DFT results

r2SCAN+U predicts that KNi2O4 (R-3m) has a calculated min. direct gap of 0.38 eV.
r2SCAN gives Na2FeO4 (Cmcm) a calculated min. direct gap of 1.62 eV.
HSEsol predicts that K2WS4 (Pnma) has a calculated min. direct gap of 2.57 eV, a calculated band gap including spin-orbit coupling of 2.56 eV, a mass per unit volume of 3.34 g/cm³ and an energy above the lowest-energy combination of other phases of -12 meV per atom.
r2SCAN predicts that NaTcO(PO4) (Pna21) has a calculated min. direct gap of 1.64 eV.
HSE06 gives Lu2TeO6 (Aea2) a calculated min. direct gap of 2.69 eV, a mass per unit volume of 8.37 g/cm³ and an energy above the lowest-energy combination of other phases of 115 meV per atom.
Experimentally, UFe4P12 (Im-3) has a band gap of 0.05 eV (filled skutterudite, single crystal, transport gap from exp(Eg/2kT) fit, resistivity vs temperature). HSE06 predicts that filled skutterudite UFe4P12 has a calculated min. direct gap of 1.27 eV.
r2SCAN predicts that RbZrSbO5 (Pnma) has a calculated min. direct gap of 3.55 eV.
PBE gives Cs2SrCaBi2 (P-4m2) a calculated min. direct gap of 0.96 eV.
HSE06 gives BaCdSi4S10 (I-4) a calculated min. direct gap of 4.08 eV.
HSE06 gives LuOF (R-3m) a calculated min. direct gap of 7.08 eV.
HSE06 gives Th3Zr2Pt5Sn5 (R3m) a calculated min. direct gap of 1.33 eV.
r2SCAN+rVV10 gives In2Ta3Cl9 (C2/m) a calculated min. direct gap of 1.40 eV.
r2SCAN gives Rb3GdF6 (P-3m1) a calculated min. direct gap of 5.43 eV.
r2SCAN gives Be(BF4)F (Cmc21) a calculated min. direct gap of 9.26 eV.
HSE06 predicts that Cs2CaScBr6 (R3m) has a calculated min. direct gap of 1.62 eV.
rVV10 gives BeTe2 (P-421m) a calculated min. direct gap of 0.72 eV.